Calculated properties

## beta-Si3N4, Au replacing Si, charge +1, spin 1, about C1 symmetry, nucleus: N with 2 Si at 1.74 to 1.75 Å and 1 Au at 2.04 Å, 2.98 Å from the atom with the most spin
HSE06 results
¹⁴N HFC principal value A_ii (lowest in magnitude): 0.95 MHz
intermediate-magnitude principal value of the ¹⁴N hyperfine tensor: 1.63 MHz
principal ¹⁴N hyperfine coupling constant of largest magnitude: 13.7 MHz
core polarisation term of the ¹⁴N isotropic HFCC: -3.77 MHz

## sinoite (Si2N2O), Al replacing Si, charge 0, spin 1/2, about C1 symmetry, nucleus: N with 3 Si at 1.71 to 1.73 Å, 2.77 Å from the atom with the most spin
HSE06 results
¹⁴N HFC principal value A_ii (lowest in magnitude): -1.00 MHz
intermediate-magnitude principal value of the ¹⁴N hyperfine tensor: -1.19 MHz
principal ¹⁴N hyperfine coupling constant of largest magnitude: 5.53 MHz
core polarisation term of the ¹⁴N isotropic HFCC: -2.11 MHz